* GeNF [Cmc2$_1$, no. 36]: r²SCAN+rVV10 (remark: elastically unstable) stiffness matrix element C$_{44}$ 37.3 GPa, stiffness matrix element C$_{55}$ 97.6 GPa, stiffness matrix element C$_{66}$ -11.4 GPa
* Ca2GaSi [P21/m]: r²SCAN stiffness matrix element C$_{46}$ 2.1 GPa
* niobium monoboride [Pnma, no. 62]: r²SCAN stiffness matrix element C$_{44}$ 200 GPa, stiffness matrix element C$_{55}$ 211 GPa, stiffness matrix element C$_{66}$ 254 GPa
* Ni$_4$Sc$_5$Si$_6$ [Immm, no. 71]: r²SCAN stiffness matrix element C$_{44}$ 87.0 GPa, stiffness matrix element C$_{55}$ 81.9 GPa, stiffness matrix element C$_{66}$ 96.1 GPa
* honeycomb layered Co$_2$Na$_3$SbO$_6$: r²SCAN+U stiffness matrix element C$_{46}$ 2.4 GPa
* MoCaON$_2$ [P1, no. 1]: r²SCAN stiffness matrix element C$_{45}$ 4.9 GPa, stiffness matrix element C$_{46}$ -3.4 GPa, stiffness matrix element C$_{56}$ -14.8 GPa
* Ni$_5$Co$_3$ [P2/m, no. 10]: r²SCAN stiffness matrix element C$_{44}$ 153 GPa, stiffness matrix element C$_{55}$ 51.5 GPa, stiffness matrix element C$_{66}$ 154 GPa, stiffness matrix element C$_{15}$ -0.3 GPa, stiffness matrix element C$_{25}$ -25.0 GPa, stiffness matrix element C$_{35}$ 7.5 GPa
* PtRhNiSc [Pmmm, no. 47]: r²SCAN stiffness matrix element C$_{44}$ 127 GPa, stiffness matrix element C$_{55}$ 112 GPa, stiffness matrix element C$_{66}$ 108 GPa
* Al$_2$PtLaGe [I4mm, no. 107]: r²SCAN stiffness matrix element C$_{11}$ 171 GPa, stiffness matrix element C$_{12}$ 60.6 GPa, stiffness matrix element C$_{13}$ 67.8 GPa, stiffness matrix element C$_{33}$ 181 GPa, stiffness matrix element C$_{44}$ 61.1 GPa, stiffness matrix element C$_{66}$ 63.3 GPa
* Mg$_7$Cu$_2$O$_9$ [P$\bar{1}$, no. 2]: r²SCAN stiffness matrix element C$_{45}$ 13.6 GPa, stiffness matrix element C$_{46}$ -8.3 GPa, stiffness matrix element C$_{56}$ 18.3 GPa
* Pt2GeSi [P21/m]: r²SCAN stiffness matrix element C$_{11}$ 261 GPa, stiffness matrix element C$_{12}$ 136 GPa, stiffness matrix element C$_{13}$ 119 GPa, stiffness matrix element C$_{22}$ 240 GPa, stiffness matrix element C$_{23}$ 133 GPa, stiffness matrix element C$_{33}$ 249 GPa
* C$_6$H$_6$BrCdNO$_3$ [P$\bar{1}$, no. 2]: r²SCAN+rVV10 stiffness matrix element C$_{11}$ 20.4 GPa, stiffness matrix element C$_{12}$ 17.1 GPa, stiffness matrix element C$_{13}$ 11.5 GPa, stiffness matrix element C$_{22}$ 59.7 GPa, stiffness matrix element C$_{23}$ 16.3 GPa, stiffness matrix element C$_{33}$ 21.2 GPa
* RhFe$_8$S$_8$ [Fmmm, no. 69]: r²SCAN stiffness matrix element C$_{44}$ 40.4 GPa, stiffness matrix element C$_{55}$ 43.4 GPa, stiffness matrix element C$_{66}$ 33.9 GPa
* Pt$_8$DyP$_2$ [C2/m, no. 12]: r²SCAN stiffness matrix element C$_{11}$ 256 GPa, stiffness matrix element C$_{12}$ 180 GPa, stiffness matrix element C$_{13}$ 166 GPa, stiffness matrix element C$_{22}$ 263 GPa, stiffness matrix element C$_{23}$ 159 GPa, stiffness matrix element C$_{33}$ 248 GPa
* BaYSi2 [Cmcm]: r²SCAN stiffness matrix element C$_{44}$ 30.8 GPa, stiffness matrix element C$_{55}$ 54.4 GPa, stiffness matrix element C$_{66}$ 37.5 GPa
* In$_4$Y$_3$ [R$\bar{3}$, no. 148]: r²SCAN stiffness matrix element C$_{15}$ 4.4 GPa